low-density amorphous InGaZnO4 (5.53 g/cm³), In atom (with a share of the trapped electrons; neighbours O at 2.16, 2.18, 2.18 and 2.34 Å; nearest metal Zn at 2.57 Å; 2.91 Å from the defect) at interstitial H (charge -1; as a hydroxyl; nearest metals Ga at 2.4 Å, Zn at 2.5 Å, Ga at 2.7 Å, In at 2.9 Å and Zn at 3.0 Å)
functional: r2SCAN ΔSCF
remark: not checked against measurements; a learned potential made the glass; metals trap two of the electrons, and in HSE06 such forms are almost never as stable as charge +1; includes a lasting rearrangement of the glass; without the cell's charged background, about 0.2 eV higher per unit of positive charge
ΔBE(In 3d) relative to the In mean in the defect-free film: -0.72 eV

amorphous In-Ga-Zn-O (In:Ga:Zn = 2:2:1), In atom (with a share of the trapped electrons; neighbours O at 2.15, 2.15, 2.28, 2.40 and 2.59 Å; nearest metal In at 2.90 Å; 2.73 Å from the defect) at interstitial H (charge -1; as a hydroxyl; nearest metals In at 2.6 Å, In at 2.6 Å, In at 2.7 Å, Ga at 2.8 Å and In at 2.8 Å)
functional: HSE06 ΔSCF on r2SCAN geometries
remark: not checked against measurements; a learned potential made the glass; it may ionize in a larger cell; metals trap two of the electrons, and in HSE06 such forms are almost never as stable as charge +1; without the cell's charged background, about 0.2 eV higher per unit of positive charge
ΔBE(In 3d) relative to the In mean in the defect-free film: -1.06 eV

amorphous Al2O3 on an amorphous InGaZnO4 substrate, In atom (bonded to 4 O at 2.05 to 2.18 Å and 1 N at 2.19 Å; bonded to the added N; 1.0 Å into the amorphous InGaZnO4 from the interface) at an O vacancy with added N (charge +2; spin moment 1 μB; 2.6 Å into the amorphous InGaZnO4 from the interface) in a stack
functional: r2SCAN ΔSCF on HSE06 geometries
remark: atoms' shifts narrowly missed their lab check; one small model of the interface; the mean of any spin-split line; includes a wider rearrangement of the stack; atoms move off their sites
ΔBE(In 3d) vs. the interior mean of defect-free amorphous InGaZnO4: 0.53 eV

amorphous form of In2O3, In atom (neighbours O at 2.12, 2.16, 2.17, 2.20 and 2.33 Å; H at 1.90 Å; nearest metal In at 3.21 Å; 1.9 Å from the defect) at an O vacancy holding two H (charge 0; as two H on metals; the missing O was bonded to 4 In; nearest metals In at 2.0 Å, In at 2.2 Å, In at 2.3 Å, In at 2.6 Å and In at 3.7 Å)
functional: r2SCAN ΔSCF
remark: not checked against measurements; a learned potential made the glass
ΔBE(In 3d) relative to the In mean in the defect-free film: 0.13 eV

amorphous In-Ga-Zn-O (In:Ga:Zn = 2:1:1), In atom (neighbours O at 2.00, 2.03, 2.09 and 2.12 Å; nearest metal In at 3.16 Å; 2.61 Å from the defect) at an O vacancy (charge +2; the missing O was bonded to 3 In and 1 Zn; nearest metals In at 2.4 Å, Zn at 2.5 Å, In at 2.6 Å, In at 2.6 Å and In at 3.4 Å)
functional: r2SCAN ΔSCF
remark: not checked against measurements; a learned potential made the glass; without the cell's charged background, about 0.2 eV higher per unit of positive charge
ΔBE(In 3d) relative to the In mean in the defect-free film: 0.75 eV

amorphous In-Ga-Zn oxide (In:Ga:Zn = 1:3:6), In atom (with a share of the trapped electrons; neighbours O at 2.12, 2.19, 2.27 and 2.44 Å; nearest metal Zn at 3.04 Å; 2.59 Å from the defect) at interstitial H (charge -1; as a hydroxyl; nearest metals Zn at 2.5 Å, Ga at 2.5 Å, In at 2.6 Å, Zn at 2.6 Å and Zn at 2.9 Å)
functional: r2SCAN ΔSCF
remark: not checked against measurements; a learned potential made the glass; metals trap two of the electrons, and in HSE06 such forms are almost never as stable as charge +1; includes a lasting rearrangement of the glass; without the cell's charged background, about 0.2 eV higher per unit of positive charge
ΔBE(In 3d) relative to the In mean in the defect-free film: -0.52 eV

amorphous In-Ga-Zn-O (In:Ga:Zn = 3:1:2), In atom (neighbours O at 2.06, 2.12, 2.17, 2.20 and 2.25 Å; nearest metal Zn at 3.04 Å; 2.66 Å from the defect) at interstitial H (charge +1; as a hydroxyl; nearest metals Zn at 2.4 Å, In at 2.7 Å, In at 2.7 Å, In at 2.7 Å and Ga at 3.4 Å)
functional: HSE06 ΔSCF on r2SCAN geometries
remark: not checked against measurements; a learned potential made the glass; without the cell's charged background, about 0.2 eV higher per unit of positive charge
ΔBE(In 3d) relative to the In mean in the defect-free film: -0.03 eV

amorphous ternary oxide containing indium and gallium in a mole ratio of 1 to 5, In atom (with a share of the trapped electrons; neighbours O at 2.15, 2.21, 2.21 and 2.56 Å; nearest metal Ga at 2.59 Å; 3.85 Å from the defect) at an O vacancy holding one H (charge -1; as H on metal; the missing O was bonded to 3 Ga; nearest metals Ga at 1.8 Å, Ga at 1.9 Å, Ga at 2.2 Å, Ga at 3.3 Å and Ga at 3.9 Å)
functional: HSE06 ΔSCF on r2SCAN geometries
remark: not checked against measurements; a learned potential made the glass; metals trap two of the electrons, and in HSE06 such forms are almost never as stable as charge +1; without the cell's charged background, about 0.2 eV higher per unit of positive charge
ΔBE(In 3d) relative to the In mean in the defect-free film: -0.50 eV